First-principles data

formula; symmetry; case; method; remark; equilibrium activation energy of diffusion by Si vacancies, from its most stable site (Ti-rich) [eV]; equilibrium activation energy of diffusion by Si vacancies, from its most stable site (Si-rich) [eV]
titanium disilicide; Fddd; solute K atoms, rich limits set by the pure elements or spontaneous vacancies, ignoring other compounds; PBEsol on r2SCAN geometries; the same calculation in r2SCAN missed its lab check; 2.21; 3.40